Calculated properties

| Formula | Symmetry | Case | Method | Remark | Result |
|---|---|---|---|---|---|
| Cu2HgSnTe4 | I-42m | Ge substituting for Sn, 1 in 4 | r²SCAN+rVV10 | - | calculated HOMO-LUMO energy gap ΔEHL 0.000 eV |
| CoGeW | P-62m, No. 189 | - | MACE-MPA-0 (machine-learned potential) | without LO-TO splitting | highest phonon wavenumber at q = 0 (without LO–TO splitting) 285 cm⁻¹ |